| compound | case | functional | remark | result |
|---|---|---|---|---|
| V_O with added S near the a-SiO2/a-InGaZnO4 interface (model 2) | 0.4 Å from interface 1 on the amorphous SiO2 side | r²SCAN | one site in one model; a metastable level in HSE06; the defect moves or rebonds away from this site; includes a wider rearrangement of the stack; the same calculation in HSE06 missed its lab check | E_t − E_v (+2/+1), a-InGaZnO4 0.41 eV |
| substitutional indium (In_Hf) near the interface in an amorphous HfO2-on-InGaZnO4 stack, both layers amorphous | 7-coordinated site (all O) in amorphous HfO2, 2.1 Å away from interface 1 | r²SCAN | one site in one model; a metastable level in HSE06; the same calculation in HSE06 missed its lab check | E_t − E_v (0/-1), a-InGaZnO4 0.62 eV |